Simulation summary

crystal & symmetry & system & method & remark & result \\
\hline
Al$_2$C$_3$Ti$_5$ MAX phase & - & dilute Ga impurity & r2SCAN meta-GGA & it replaces Al & solution energy E$_{sol}$ at solute saturation 0.06 eV; change in volume on solute incorporation -1.0 Å³ per solute atom \\
(1 0 0)-oriented alpha-FeSi$_2$ surface & - & terminated by a half layer of Si over Fe & r2SCAN meta-GGA & - & surface energy σ 1.94 J/m^2 \\
AlSb$_3$Sr$_3$ & Cmce, no. 64 & silicon-on-aluminum substitution & r2SCAN+rVV10 with HSE06 band edges & - & emission linewidth at 300 K for hole capture by the 0 charge state 0.23 eV \\
(3 1 0)-oriented K$_3$NO$_3$ surface & I4cm, no. 108 & terminated by O over K, O and 2 N, from the bulk band edges & r2SCAN meta-GGA & - & electron affinity χ 2.19 eV \\
(0 0 1)-oriented As$_4$CdMgSn$_2$ surface & I-4, no. 82 & terminated by a half layer of As over CdSn, from the bulk band edges & HSE06 hybrid DFT & - & electron affinity χ 4.53 eV \\
Cd2SeS & P3m1 & Se on Cd's site, site 1b at 1/3 2/3 0.48 & r2SCAN+rVV10 with HSE06 band edges & further charges may be stable & transition level ε(2+/+) measured from the VBM 0.26 eV; transition level ε(2+/+) measured down from the CBM 1.48 eV; transition level ε(+/0) measured from the VBM 0.63 eV; transition level ε(+/0) measured down from the CBM 1.11 eV; transition level ε(0/2-) measured from the VBM 1.51 eV; transition level ε(0/2-) measured down from the CBM 0.22 eV \\
(0 1 0)-oriented MgNSr surface & Cmcm, no. 63 & terminated by Sr over N & r2SCAN+rVV10 & - & E$_{cleav}$ 52.3 meV/Å^2; scalar surface stress ½ Tr f (positive if tensile) 0.0 N/m \\
BaNbRhAs2 & I-4m2 & (103) surface, ending in Nb over As & r2SCAN meta-GGA & - & electron work function 3.27 eV \\
Cu$_{10}$S$_{13}$Te$_4$ & Cm, no. 8 & tellurium vacancy, on the 2a site, fractional coordinates 0.7, 0, 0.47 & r2SCAN with HSE06 band edges & further charges may be stable & number of unpaired electrons in the +1 charge state 1; number of unpaired electrons in the 0 charge state 0.00 \\
AlLa$_3$MgS$_7$ & P6$_3$, no. 173 & antisite magnesium on the aluminum sublattice, in the growth limit that most favours this defect & r2SCAN with HSE06 band edges & further charges may be stable & defect formation energy of the +1 charge state for E$_F$ at the valence band edge 1.06 eV; defect formation energy of the -1 charge state for E$_F$ at the valence band edge 2.08 eV \\
(0 1 0)-oriented In$_2$PdSr surface & Cmcm, no. 63 & terminated by Sr over 2 In & r2SCAN meta-GGA & - & electron work function 2.62 eV \\
BSTa & R-3m, no. 166 & - & r2SCAN+rVV10 & - & monolayer strain on release from the crystal 0.0 %; repeat distance per layer in the bulk 9.49 Å; distance of closest approach between atoms of different layers 3.61 Å \\